Formula	Symmetry	Theory	Electronic DOS in a window of about ±0.4 eV centered on the Fermi energy [states/eV per atom]
ScGeSbSe4	R3m	DFT-r2SCAN	0.110
W3ReSe8	Imm2, orthorhombic	GFN1-xTB (tight binding)	0.217